Simulation summary

According to LAK on r2SCAN geometries, GaSb (F-43m) with C replacing 3.12% of the Ga atoms (5.5×10²⁰ cm⁻³) (non-SOC calculation, ordered array of charge-neutral dopants, undoped r2SCAN+rVV10 cell parameters) (remark: not checked against measurements) has a calculated minority-spin in-gap impurity band centroid above the valence band edge of 0.55 eV, a calculated lowest energy of the in-gap impurity band in the minority-spin channel with respect to the valence band edge of 0.00 eV, a calculated energy above E_v of the top of the minority-spin impurity band in the band gap of 0.72 eV, a band filling of the minority-spin impurity states in the gap of 41 %, a C contribution to the minority-spin impurity band in the band gap of 12 % and a total projected weight on C's neighbors of the in-gap impurity states in the minority spin channel of 37 %. According to LAK on r2SCAN geometries, SiGe (F-43m) with Cd on 3.12% of the Ge sites (7.3×10²⁰ cm⁻³) (ordered alloy, periodic array of neutral dopants, at the undoped r2SCAN lattice, no spin-orbit coupling) (remark: not checked against measurements; its carriers are neither clearly free nor bound; the valence band edge is ill-defined) has a calculated minority-spin in-gap impurity band centroid above the valence band edge of 0.18 eV, a calculated lowest energy of the in-gap impurity band in the minority-spin channel with respect to the valence band edge of 0.02 eV, a calculated energy above E_v of the top of the minority-spin impurity band in the band gap of 0.45 eV, a band filling of the minority-spin impurity states in the gap of 23 %, a Cd contribution to the minority-spin impurity band in the band gap of 16 % and a total projected weight on Cd's neighbors of the in-gap impurity states in the minority spin channel of 26 %.